Simulation summary

orthorhombic Ni8ZrHfAs4 (Cmmm), (100) in-plane biaxial strain of +2% by DFT-r2SCAN => D(E) averaged from about 0.4 eV below to about 0.4 eV above EF 0.704 states/eV per atom, elastic strain energy 9.059 meV/atom, half-trace of the in-plane stress tensor (compression negative) 5.643 GPa
trigonal ZrYSbO6 (P312) by DFT-HSE06 (remark: doubtful: it includes the strain energy of another functional's geometry) => ΔHf -2.8 eV atom⁻¹
orthorhombic InLuTe3 (Cmc21) by BLYP+D3(BJ) => electron effective mass 0.30 m₀
orthorhombic Ga2SiO5 (Pnma) by GFN1-xTB (tight binding) => volume 12 A^3/atom
hexagonal Gd2O3 (P-3m1), +5.4% [11-20]/[1-100] shear strain by rigid-ion Morse (force field) => elastic strain energy 3.156 meV/atom, shear stress σs 1.270 GPa
stannite Cu2ZnGeS4 (I-42m), +1% uniaxial strain along [001] by DFT-HSE06 => volume 19 A^3/atom
monoclinic SnSi3C2Ge2 (Cm), at 3 GPa by DFT-PBEsol => D(E) averaged from about 0.2 eV below to about 0.2 eV above EF 0.230 states/eV per atom
orthorhombic FeAg2GeSe4 (Pmn21) by DFT-HSE06 (remark: not the ground state) => ΔHf -0.4 eV atom⁻¹ [lab value: FeAg2GeSe4 (phase not stated): formation enthalpy -0.2864 eV/atom (298 K, second of two phase regions, EMF of galvanic cells)]
InBiO2 (C2/c) by DFT-PBEsol => volume 17 A^3/atom
tetragonal Al4GaN2As3 (I-4m2) by DFT-PBEsol => compression modulus 101 GPa
orthorhombic TaMg3S4 (Cmmm) by DFT-r2SCAN => D(E) averaged from about 0.2 eV below to about 0.2 eV above EF 0.366 states/eV per atom
cubic AgBC4N4 (P-43m), at 6 GPa by DFT-r2SCAN (remark: doubtful) => directionally averaged hole effective mass (harmonic mean) 3.192 m₀
monoclinic ScNa2SbS4 (P2/m) by DFT-PBEsol => Hill shear modulus 31.91 GPa, VRH-averaged elastic modulus E 79.19 GPa, ν_VRH 0.241, longitudinal acoustic velocity (polycrystalline average) 5.273 km s⁻¹, isotropic aggregate VS 3.081 km s⁻¹
monoclinic Al2F3 (C2/m) by DFT-r2SCAN (remark: doubtful: two programs disagree under PBEsol) => volume 17 A^3/atom
In2S2Te (R3m) by rev-vdW-DF2 => compression modulus 34 GPa
triclinic SnLi7 (P-1) by DFT-PBEsol => Debye temperature from elastic wave velocities 287.8 K
rhombohedral GaFe3Mg2 (R-3m) by DFT-PBEsol => compression modulus 109 GPa
B4NP2As (P3m1) by GFN1-xTB (tight binding) => elastic tensor component C44 112.5 GPa, ν_VRH 0.250, Vickers hardness HV from an empirical formula 17.00 GPa, longitudinal acoustic velocity (polycrystalline average) 9.524 km s⁻¹, isotropic aggregate VS 5.501 km s⁻¹, Debye temperature from elastic wave velocities 821.7 K
tetragonal SnY4SiS2 (I-4m2) by MS-PBEl => D(E) averaged from about 0.2 eV below to about 0.2 eV above EF 0.187 states/eV per atom
hexagonal In3Co2Zr3 (P-62m) by DFT-PBEsol => D(E) averaged from about 0.2 eV below to about 0.2 eV above EF 0.556 states/eV per atom
Yb3InC (Pm-3m) by BEEF-vdW => D(E) averaged from about 0.2 eV below to about 0.2 eV above EF 1.522 states/eV per atom
LaAlF6 (Fm-3m), -2% uniaxial strain along [110] by DFT-PBEsol => elastic strain energy 1.011 meV/atom, σ_uniaxial (tensile > 0) -0.894 GPa
Bi3SbSeTe5 (R3m), at 2 GPa by HSE06+D3 => volume 31 A^3/atom
monoclinic P4SO6 (P21/c), at 3 GPa by r2SCAN+rVV10 => directionally averaged hole effective mass (harmonic mean) 0.672 m₀